First-principles data

According to DFT (r2SCAN), Co21PdAl17Te2 in R3m has a volume of 12.2 Å³/atom.
At the DFT (r2SCAN) level, Na2Ra3HgAs2S2 in P-3m1 shows a volume of 33.6 Å³/atom.
According to HSE06+D3, Ti15P2S31 in R3m has a volume of 19.7 Å³/atom.
At the DFT (r2SCAN) level, CaLaAgHgO4 in P2/c shows a volume of 18.3 Å³/atom.
According to DFT (r2SCAN), LiLuTe2 in P-3m1 has a volume of 27.8 Å³/atom.
According to DFT (r2SCAN), In2Ga4O9 in P63/mcm has a volume of 11.0 Å³/atom.
At the r2SCAN+rVV10 level, ZnAlPSe in Pmn21 shows a volume of 21.3 Å³/atom.
At the DFT (PBEsol) level, LiMgCuAl in F-43m shows a volume of 14.5 Å³/atom.